Simulation summary

| Compound | Space group | Case | Theory | Remark | m_e* [m_0] |
|---|---|---|---|---|---|
| Sc2InN3 | P-3m1 | - | LDA | - | 0.32 |
| Mg2CrMoO8 | I-4m2, tetragonal | - | PBE | doubtful | 4.06 |
| AlGaO3 | R3c, rhombohedral | +0.5% axial strain in the [0001] direction | PBEsol | - | 0.33 |
| Pb2MgS2Se | P-3m1 | - | PBEsol | doubtful: the gap is so narrow that the bands may be inverted | 0.25 |